Calculated properties

gamma-MoC (P-6m2), reaction: uptake_O2 / the RPA on a reaction (on r2SCAN's orbitals) / energy given off on taking up O2 by the RPA: 5.55 eV per molecule